DFT-r2SCAN predicts that La2YScO6 (lanthanum yttrium scandium oxide) in P-6m2 has an atomic volume of 19.7 Å^3/atom. DFT (LDA) predicts that Cs2TaOBr5 in I4mm has an atomic volume of 29.7 Å^3/atom. vdW-DF3-opt2 gives YScCu2 in Fm-3m an average DOS within approximately ±0.2 eV of the Fermi level of 0.630 states/eV per atom and a ⟨vF⟩ of 4.568 10⁵ m/s. DFT-r2SCAN predicts that chalcopyrite AgAlSe2 (uniaxial strain ∥ [001]: +1%) has an E_strained − E_unstrained of 0.220 meV atom⁻¹ and a uniaxial stress σ (positive in tension) of 0.288 GPa. DFT-PBEsol predicts that Zr4AuSnC2 (zirconium gold tin carbide) in P-6m2 has an E_form of -0.82 eV/atom. DFT-r2SCAN predicts that Ba2CdO3 in Immm has a conduction-band effective mass of 0.38 m_0. DFT-PBEsol gives ordered ZnSn0.5Ge0.5P0.5As1.5 in P1 a GH of 37.93 GPa, a Hill-averaged Young's modulus of 95.85 GPa, a highest Γ-point phonon frequency of the simulation cell of 341.2 cm⁻¹, a Zn2Ge2PAs3–Zn2Sn2PAs3 mixing energy (C2 endmembers as reference) of 5.554 meV atom⁻¹, a VRH Poisson's ratio of 0.263 and a longitudinal acoustic velocity (polycrystalline average) of 4.754 km/s. r2SCAN+D4 gives Ag4HClBr2 in P2/m a theoretical band gap of 0.37 eV. DFT-PBEsol gives the V-Pt-Zn compound V6PtZn in Pm-3 a VRH Poisson's ratio of 0.296, a longitudinal acoustic velocity (polycrystalline average) of 6.227 km/s, a polycrystalline transverse sound velocity of 3.352 km/s and an elastic Debye temperature θD of 471.1 K. DFT (LDA) gives the Mn-Pb compound MnPb in P213 a total magnetic moment per atom of 1.92 μB/atom. DFT-HSE06 gives Sc4As3Sb in Cmmm a theoretical band gap of 0.00 eV. DFT-PBEsol gives PdPt5Ag2 in Immm an average DOS within approximately ±0.2 eV of the Fermi level of 0.956 states/eV per atom. DFT-PBEsol predicts that the Li-Nb-Rh-In compound LiNbRhIn in F-43m has an atomic volume of 15.4 Å^3/atom. DFT-PBEsol gives CdHe2SnF6 in Fm-3m a low-frequency dielectric constant of 5.4. DFT-PBEsol predicts that HfMoB2 (hafnium molybdenum boride) in Amm2 has an electron-phonon resistivity at 300 K of 15.8 μΩ cm. r2SCAN+D3(BJ) predicts that ZrPt2S2Se4 in P3m1 (+1.5% shear strain between [11-20] and [1-100]) has a mean nearest-neighbour distance of 2.512 Å, a shortest S–X distance (X in the first shell) of 2.422 Å and a longest S–neighbour distance in the first coordination sphere of 2.564 Å.